Simulation summary

ScPd, (110) film, about 9 Å thick
functional: DFT (PBEsol)
lattice constant a: 4.444 Å
lattice constant b: 5.178 Å
mean distance to the nearest neighbour: 2.668 Å
height between the outermost atoms: 8.172 Å

monoclinic ordered Cs0.5Rb0.5CdP (C2/m)
functional: DFT (PBEsol)
volume: 30.5 Å³/atom